DFT results

formula  space group  system  method  remark  substitution energy E_sub [eV]
Sb₂Se  P3̄m1  Pb-on-Sb substitution (site 3 of 3), 1 in 24  rVV10  -  0.5
barium indium oxide (Ba₂In₂O₅)  C2/c  Zn-on-In substitution, 1 in 8  PET-OMat-S (machine-learned potential)  -  1.5
Ag2CuSbSe4  I-42m  Li substituting for Ag, 1 in 8  LDA  doubtful: it includes the strain energy of another functional's geometry  -2.1
manganese silver indium telluride (MnAgIn₂Te₄)  I4̄2m  Mo-on-Mn substitution, 1 in 4  PET-OMat-S (machine-learned potential)  -  2.2
TaMoSi2C4  P3m1  Ga substituting for Mo, 1 in 4  r2SCAN+SOC  -  0.4
B11 TiAu  -  Pd-on-Au substitution, 1 in 16  MS0  doubtful: it includes the strain energy of another functional's geometry  -0.1
beta-AgAlO₂  -  S-on-O substitution (3-fold site), 1 in 16  BLYP  doubtful: it includes the strain energy of another functional's geometry  2.8
chalcopyrite MgSiP2  I-42d  Ta substituting for Mg, 1 in 10  PBEsol  -  2.9
Cd₂HgSSe₂  P3m1  Te-on-Se substitution (next to 1 Cd and 3 Hg), 1 in 8  r2SCAN+D3(BJ)-ATM  -  0.4
ScMo3Fe8  P3m1  V substituting for Mo (next to 12 Fe and 4 Mo), 1 in 9  PET-OMat-S (machine-learned potential)  -  -0.1
Ag-Ga-Al compound Ag₆GaAl  P4/mmm  Cd-on-Ag substitution (next to 8 Ag and 4 Ga), 1 in 24  r2SCAN  -  0.0
cubic SrTiO3  Pm-3m  Ir substituting for Ti, 1 in 8  WC  doubtful: it includes the strain energy of another functional's geometry  7.8
Ga₃PAsSb  P4̄m2  Bi-on-As substitution, 1 in 4  HSE06  doubtful: it includes the strain energy of another functional's geometry  1.1
In₅P₂AsSb₂  Cm  Se-on-P substitution, 1 in 6  PBEsol  doubtful  -0.1
copper mercury tin sulfide (Cu₂HgSnS₄)  I4̄2m  Cd-on-Hg substitution, 1 in 4  HSE06  doubtful: it includes the strain energy of another functional's geometry  -1.0
platinum gold antimonide (Pt₃AuSb₈)  R3̄  Si-on-Sb substitution (next to 1 Au, 2 Pt and 1 Sb), 1 in 16  HSE06  doubtful: it includes the strain energy of another functional's geometry  0.3
WMo₃Se₅Te₃  P1  I-on-Te substitution (next to 2 Mo and 1 W), 1 in 6  r2SCAN+D3(BJ)  -  1.0
yttrium aluminum carbide (Y₅Al₃C₄)  P4/mbm  Si-on-C substitution (next to 1 Al), 1 in 16  PET-MAD-S 1.6 (machine-learned potential)  -  1.8
CsCl-type MnPd  -  Fe-on-Mn substitution, 1 in 16  r2SCAN  -  1.0
antifluorite Mg₂C  -  W-on-Mg substitution, 1 in 32  PBEsol  doubtful  2.9
La-Pd-Ga compound LaPdGa  P31m  In-on-Ga substitution, 1 in 9  SG4  doubtful: it includes the strain energy of another functional's geometry  0.2
lanthanum nickel antimonide (LaNiSb)  P6₃/mmc  Si-on-Sb substitution, 1 in 8  rev-vdW-DF2  doubtful: it includes the strain energy of another functional's geometry  0.3
RbHgSbSe3  P21/c  Au substituting for Hg, 1 in 4  r2SCAN  -  1.1
Ni-Ag-Cu-In compound Ni₂AgCuIn₈  P422  Fe-on-Ni substitution (site 2 of 2), 1 in 4  r2SCAN+rVV10  -  0.9